Computed values

HfNbC2 (space group R-3m)
functional: Ziman's formula (on r2SCAN's electron-phonon coupling, with PBEsol's spin-orbit correction)
relative increase in electron-phonon resistivity with temperature at room temperature in r²SCAN (spin-orbit correction included, if any): 0.444 % per K